revPBE gives Al5Cu3Pt2 in P4/mmm ((001) biaxial strain, ε = -0.75%) (remark: doubtful) a density of states within about 0.2 eV of the Fermi energy of 0.282 states/eV per atom.
DFT (PBEsol) predicts that CrH2 in Fm-3m (remark: not the ground state; doubtful) has a density of states within about 0.2 eV of the Fermi energy of 0.609 states/eV per atom.
DFT (PBEsol) gives Pb2Al2La in P-3m1 (remark: doubtful) a density of states within about 0.2 eV of the Fermi energy of 0.478 states/eV per atom.
vdW-DF-C09 gives Mo2WTa2C5 in P3m1 ((0001) biaxial strain, ε = +1%) a density of states within about 0.2 eV of the Fermi energy of 0.408 states/eV per atom.
DFT (PBE) gives MoO2Se in P4/mmm (P = 15 GPa) (remark: doubtful) a density of states within about 0.2 eV of the Fermi energy of 0.150 states/eV per atom and a ⟨v_F⟩ of 4.818 10⁵ m/s.
DFT (PBEsol) predicts that RuTiO4 in Cmmm (under +2.4% shear between [001] and [010]) has a density of states within about 0.2 eV of the Fermi energy of 0.688 states/eV per atom, a strain energy of 1.932 meV per atom and a τ_shear of 2.463 GPa.
vdW-DF-C09 gives ordered Cd0.5Zn0.5Te in R-3m a density of states within about 0.2 eV of the Fermi energy of 0.457 states/eV per atom and a ⟨v_F⟩ of 5.182 10⁵ m/s.
DFT (r2SCAN) gives NiPt2PdSi4 in Pm (P = 4 GPa) a density of states within about 0.2 eV of the Fermi energy of 0.252 states/eV per atom.
DFT (PBEsol) predicts that TiW3ZrC5 in R3m (P = 6 GPa) has a density of states within about 0.2 eV of the Fermi energy of 0.426 states/eV per atom.
DFT (PBE) predicts that In3Te2S in P-3m1 ((0001) biaxial strain, ε = +0.75%) has a density of states within about 0.2 eV of the Fermi energy of 0.455 states/eV per atom, a strain energy of 0.642 meV per atom and an avg. in-plane stress (+ = tension) of 0.429 GPa.
DFT (PBE) gives B2 RuAl in Pm-3m a density of states within about 0.2 eV of the Fermi energy of 0.791 states/eV per atom and a ⟨v_F⟩ of 5.569 10⁵ m/s.
DFT-LDA predicts that Al2CoIr in P4/mmm has a density of states within about 0.2 eV of the Fermi energy of 0.370 states/eV per atom, a ⟨v_F⟩ of 3.495 10⁵ m/s and a largest on-site spin moment of 0.000 μ_B.
DFT (PBEsol) gives BaPd2As2 in P4/mmm a density of states within about 0.2 eV of the Fermi energy of 0.423 states/eV per atom.
DFT (PBE) gives Hf2ZrCN2 in P-3m1 a density of states within about 0.2 eV of the Fermi energy of 0.264 states/eV per atom.
WC predicts that a sheet of HfZrBi2Br2 (+1.5% biaxial strain in its plane) has a density of states within about 0.2 eV of the Fermi energy of 0.513 states/eV per atom.
DFT (PBEsol) predicts that CoRh in P-3m1 has a density of states within about 0.2 eV of the Fermi energy of 1.366 states/eV per atom, a DOS spin polarization near E_F of -20.79 % and a largest on-site spin moment of 1.815 μ_B.